Compound & Space group & Functional & Remark & ω$_{max}$(Γ) [1/cm] \\
\hline
Ta$_{3}$NbAs$_{4}$O$_{4}$ & P1 & MACE-MPA-0 (machine-learned potential) & without LO-TO splitting & 516 \\